Computed values

With r2SCAN with HSE06 band edges, we obtain for interstitial Mn in HfO2 (Pca21) (remark: further charges may be stable) an emission width at 300 K (hole capture at charge +1) of 0.73 eV.
With r2SCAN+rVV10 with HSE06 band edges, we obtain for Si on Al's site in CuAlTe2 (I-42d) an emission width at 300 K (hole capture at charge 0) of 0.24 eV.
Calculations on the cadmium vacancy (V(Cd)) in chalcopyrite cadmium tin diphosphide (I-42d) with r2SCAN+rVV10 with HSE06 band edges (remark: further charges may be stable) yield an emission width at 300 K (electron capture at charge +1) of 0.25 eV.
Calculations on a nitrogen-on-oxygen substitution (N(O)) in cadmium telluromolybdate (CdMoTeO6) (P-421m) (4e site (0.28, 0.78, 0.79)) with r2SCAN+rVV10 with HSE06 band edges (remark: further charges may be stable) yield an emission width at 300 K (electron capture at charge 0) of 0.62 eV.